Calculated properties

Crystal  Case  Functional  Remark  Most negative segregation energy from an interstitial site in bulk HfO₂ (negative if segregation is favoured) [eV]
interstitial H at the (011) twin boundary in monoclinic HfO2  charge -1, one solute atom per 1.13 nm²  DD-PBE0  not checked against measurements; no finite-size charge correction; the two grains differ in potential  -0.79